Simulation summary

rhombohedral CrVO3 (space group R3c), double counting: following, kelvin: 600; PBEsol+DMFT at 600 K; magnetic ions' share of the states at the poorer edge of that gap 72 %
tetragonal Sr2CrRuO6 (space group I4/m), double counting: following, kelvin: 600; PBEsol+DMFT at 600 K; magnetic ions' share of the states at the poorer edge of that gap 47 %